{"compound": "orthorhombic CoLuNi3P2", "space_group": "#31", "system": "wavelength: 633, thickness: 10", "method": "r²SCAN", "lowest principal plasma energy [eV]": 1.51, "ratio of the second-largest to the largest principal plasma energy": 0.93, "optical reflectance for 633 nm light [%]": 56, "plasmonic quality factor −ε_1/ε_2 at 633 nm": 0.24, "CIE 1976 lightness (L*)": 77, "a* (+ red, − green)": 1}
{"compound": "monoclinic CrGa2S4", "space_group": "#12", "method": "r²SCAN+rVV10", "maximum on-site magnetic moment [Bohr magnetons]": 3.27, "μ_0M [T]": 0.00}
{"compound": "1T-Se2Ti", "space_group": "#164", "method": "r²SCAN+rVV10", "E_f [eV/atom]": -1.30}
{"compound": "trigonal Ag3NaS8Sc4", "space_group": "#164", "method": "G0W0 with spin-orbit coupling", "theoretical bandgap energy [eV]": 2.29}
{"compound": "monoclinic IS4Sb2Sc", "space_group": "#12", "system": "without spin polarization", "method": "r²SCAN+rVV10", "atomic volume [Å^3/atom]": 25.9}
{"compound": "tetragonal CaHgPt2", "space_group": "#123", "method": "a learned potential, on a structure that the potential relaxed and DFT didn't", "MLIP-relaxed volume (no DFT relaxation) [Å^3/atom]": 17.89, "MLFF formation energy E_form of the MLFF-optimised structure without DFT re-optimisation [eV/atom]": -0.522, "ΔE_MLIP vs. competing phases (MLIP-relaxed, not DFT-relaxed) [meV/atom]": 152}
{"compound": "delafossite AgO2Rh", "method": "r²SCAN", "ρ_calc [g/cc]": 7.91, "signed distance to the hull of all other phases (positive above) [meV/atom]": -1, "cohesive energy of the solid [eV/atom]": 4.22}
{"compound": "monoclinic Ag2LuO4Sc", "space_group": "#10", "method": "r²SCAN", "ε(0)": 11.7}
{"compound": "tetragonal As2Be", "space_group": "#98", "method": "r²SCAN+rVV10", "theoretical bandgap energy [eV]": 1.25}
{"compound": "tetragonal Br3InK2", "space_group": "#139", "method": "vdW-DF-cx", "atomic volume [Å^3/atom]": 35.5}
{"compound": "rhombohedral InNi2O6Sb", "space_group": "#146", "method": "derived from r²SCAN+U and from harmonic phonons (PBEsol)", "harmonic volumetric specific heat at 298 K calculated with PBEsol [MJ/(m³·K)]": 2.93}
{"compound": "Pd5AgP", "space_group": "P4/mmm", "method": "r²SCAN, from the optical spectrum", "ħω_p (Drude) [eV]": 5.05}
{"compound": "Ba4AlSi3", "space_group": "C2/m", "method": "r²SCAN", "transport spin polarization (negative if minority spins dominate) [%]": 0.0, "smallest principal plasma frequency [eV]": 0.85, "largest principal plasma frequency [eV]": 1.80, "product of bulk resistivity and electron mean free path [10⁻¹⁶ Ω m²]": 60.2, "best-axis resistivity scaling figure of merit ρ_0 × λ [10⁻¹⁶ Ω m²]": 44.8, "worst-axis ρλ product [10⁻¹⁶ Ω m²]": 148.7}
{"compound": "rhombohedral AlCl6Li3", "space_group": "#146", "method": "HSE06", "theoretical direct band gap [eV]": 6.56, "ρ_calc [g/cc]": 1.70}
{"compound": "monoclinic KRbSn4", "space_group": "#8", "system": "compare: mixture", "method": "RPBE", "volume V from the Hammer–Hansen–Nørskov functional (RPBE) [Å^3/atom]": 38.92, "ΔE_f (RPBE) [eV/atom]": -0.166}
{"compound": "orthorhombic CrMgO4", "space_group": "#63", "system": "temperature: 300", "method": "r²SCAN", "proportion of heat-carrying phonon scattering due to four-phonon interactions in an r2SCAN BTE calculation at 300 K [%]": 9, "phonon mean free path at 50% cumulative lattice thermal conductivity at 300 K (BTE, r2SCAN) [nm]": 23.0}